Simulation summary

[PET-OMAD-S (machine-learned potential)] Zr4CP3 (Pm-3m): compression modulus = 143 GPa
[PET-OMat-S (machine-learned potential)] GdPt5Al2 intermetallic (I4/mmm): compression modulus = 167 GPa